formula, space group, case, functional, theoretical band gap [eV]
orthorhombic MgPb(001), No. 51, 21.4 Å thick film, LDA, 0.00
monoclinic Ag₃In₂BiO₆(010), No. 12, 15.3 Å thick film, HSEsol, 2.51